At the SCAN level, ZrTi3Si8 (#25) (remark: doubtful: it includes the strain energy of another functional's geometry) shows an energy of formation of -0.55 eV per atom. At the PBE+D3(BJ) level, TiPtSe4 (#164) shows an energy of formation of -0.73 eV per atom. At the DFT-LDA level, Mo2S3Se (P3m1) (remark: doubtful: it includes the strain energy of another functional's geometry) shows an energy of formation of -0.99 eV per atom. According to PET-OMat-S (machine-learned potential), CaCdB4H16 (#35) has an energy of formation of -0.19 eV per atom. At the DFT (r2SCAN) level, KLaTi2O6 (#225) shows an energy of formation of -3.30 eV per atom. According to DFT (r2SCAN), PbGe7 (#25) has an energy of formation of 0.09 eV per atom. According to SevenNet-0+D3(BJ) (machine-learned potential), In3GaSe3S (#156) has an energy of formation of -0.53 eV per atom. At the DFT (PBE) level, Na2LiSbO4 (#187) shows an energy of formation of -1.32 eV per atom.